Compound  Space group  Theory  Result
LaCo2Sb2  Fmmm, No. 69  DFT-PBEsol  total magnetic moment per atom 0.33 μB per atom
BeHg4S4Se  R3m, No. 160  MACE-MPA-0 (machine-learned potential)  modulus of rigidity (Hill average) 11.43 GPa; VRH Young's modulus 31.97 GPa; C11 58.70 GPa; C12 45.31 GPa; C13 41.29 GPa; C33 109.9 GPa